{"formula": "Li₄Mn₃FeAs₄O₁₆", "sg": "Pm", "xc": "WC", "remark": "not the ground state; doubtful: it includes the strain energy of another functional's geometry", "ΔEf [eV per atom]": -1.47}
{"formula": "MoCrAl", "sg": "I4mm", "xc": "MACE-MPA-0 (machine-learned potential)", "ΔEf [eV per atom]": -0.11}
{"formula": "Co₃Ni intermetallic", "sg": "P4/mmm", "xc": "MACE-MPA-0 (machine-learned potential)", "ΔEf [eV per atom]": 0.01}
{"formula": "Al₆As₅P", "sg": "Cm", "xc": "PET-OMat-S (machine-learned potential)", "ΔEf [eV per atom]": -0.50}
{"formula": "GaAlO₃ (gallium aluminum oxide)", "sg": "Cc", "xc": "DFT (PBEsol)", "ΔEf [eV per atom]": -2.40}
{"formula": "Si7Ge5N16", "sg": "P1", "xc": "MACE-MPA-0 (machine-learned potential)", "ΔEf [eV per atom]": -0.72}
{"formula": "Fe2As", "sg": "P4/nmm", "xc": "DFT (PBEsol)", "ΔEf [eV per atom]": -0.13}
{"formula": "TiMo3C2N2", "sg": "P-3m1", "xc": "MACE-MPA-0 (machine-learned potential)", "ΔEf [eV per atom]": -0.45}